Simulation summary

vdW-DF-C09 gives the TiZn$_{3}$(0001) surface in P6$_{3}$/mmc (8.5 Å thick film) an electron work function of 3.74 eV. r²SCAN gives the AgAl$_{3}$(100) surface in P4/nmm (8.6 Å thick film) an electron work function of 4.08 eV. BLYP predicts that the MoCo$_{3}$Al$_{2}$(101) surface in P4/mmm (10.5 Å thick film) has an electron work function of 3.48 eV. HSE06 predicts that the (100) surface of YIr2P2 in P4/nmm (6.1 Å film) has an electron work function of 4.20 eV.